The (001) surface plane of cubic InSb in Pa3̄ (7.9 Å film) was studied in PBE, where its electron affinity equals 3.9 eV. Measurements on InSb (F-43m) find an electron affinity of 4.59 eV (300 K).
An isolated sheet of hexagonal InS in P6₃/mmc (1 layer) was studied in LDA, where its electron affinity equals 4.7 eV.